{"formula": "IGZO (InGaZnO₄)", "sg": "P2/m, #10", "case": "F replacing O adjacent to a F interstitial, cation-ordered structure, O site coordinated by 2 Ga + 2 Zn (mean distance 1.99 Å), total magnetic moment 1 μB for q = +1 and 0 μB for q = 0", "xc": "DD-r2SCAN + one-dimensional multiphonon theory with HSE06 coupling", "remark": "from an extrapolated curve; near or past the s-wave limit, so it only shows fast capture; such values missed their lab check badly, and real capture can be far faster", "direct multiphonon capture cross-section at 300 K (hole capture at charge 0) [cm²]": 2.3e-14}
{"formula": "titanium disilicide (TiSi₂)", "sg": "Cmcm, #63", "case": "Pᵢ migration, stable configuration: substitutional P on the Si sublattice plus the ejected Si atom", "xc": "r²SCAN", "remark": "not checked against measurements; the lowest interstitial has a host atom off its site, which may take a high barrier to reach; in the undisturbed crystal it would dissolve less, bind to vacancies more strongly and perhaps move faster; a lower path may have been missed; reaching this path from the most stable site may cost more", "migration barrier for diffusion within the (010) plane (without zero-point energy) [eV]": 1.40, "migration barrier for diffusion within the (010) plane (with zero-point energy) [eV]": 1.39}
{"formula": "AlInSeTe₂ in a single α-In₂Se₃-type layer with bottom-up stacking Te, Al, Se, In, Te", "case": "polar phase with the 4-coordinated metal on the bottom, coherent switching at fixed cell from the state with the 4-fold metal below and 6-fold above, s: path length over all atoms", "xc": "r2SCAN+rVV10", "remark": "not checked against measurements", "energy relative to the start at s = 2.42 Å [meV per 5-atom cell]": 240.9, "energy relative to the start at s = 2.78 Å [meV per 5-atom cell]": 288.7, "energy relative to the start at s = 3.13 Å [meV per 5-atom cell]": 331.1, "energy relative to the start at s = 3.42 Å [meV per 5-atom cell]": 346.1, "energy relative to the start at s = 3.88 Å [meV per 5-atom cell]": 328.5, "energy relative to the start at s = 4.24 Å [meV per 5-atom cell]": 306.8}
{"formula": "reactant complex of the gas-phase abstraction Al(CH3CH(CH3)O)(CH3)2 + NH2 → Al(CH3CH(CH2)O)(CH3)2 + NH3", "case": "spin multiplicity 2", "xc": "PBE0-D3(BJ)//ωB97X-D3(BJ)", "remark": "not checked against measurements", "enthalpy at 298 K relative to the separated reactants [kJ/mol]": -121.4}